Calculated properties

Compound & Case & Theory & Remark & Result \\
\hline
Si(111) with adsorbed H covering the rest of the surface & band of the bend of SiH bonded to two Cl and Si (2 modes per cell) at the reacting site after the step SiH2Cl2(g) → SiHCl2* + H* (at two neighbouring top atoms (bare Si and bare Si)), 1.2 nm² surface cell & r2SCAN+rVV10 & the product may have lower forms & intensity-weighted ⟨ν̃_harm⟩ 768 cm-1; harmonic wavenumber with deuterium substituted for hydrogen 584 cm-1 \\
antipolar orthorhombic (Pbca) HfO2 & clamped to the polar phase's (011) plane at +3% biaxial strain, in its own lowest orientation & r2SCAN+rVV10 & not checked against measurements & minimum pseudocubic lattice parameter 5.001 Å; intermediate edge length of the pseudocubic cell 5.077 Å; largest pseudocubic lattice parameter 5.388 Å \\
W(110) (clean surface) & benzotriazole adsorbed, surface cell area 1.13 nm² & r2SCAN+rVV10 & - & d$_{min}$(C_molecule–W_surface) 2.20 Å; d$_{min}$(N_molecule–W_surface) 2.17 Å; relative lengthening of the adsorbate's most stretched N-N bond on adsorption 13 %; net charge of the adsorbed molecule by Bader charge analysis -1.95 e \\
a free-standing (110) film of 3 cation layers cut from cubic (Fm-3m) ZrO2 & bare, held to its symmetry & r2SCAN+rVV10 & not checked against measurements; keeps its phase only while its symmetry is held & mean cation q$_{Bader}$ (cation layer 1 from the surface, two-face average) 2.63 e; mean cation q$_{Bader}$ (cation layer 2 from the surface, two-face average) 2.70 e \\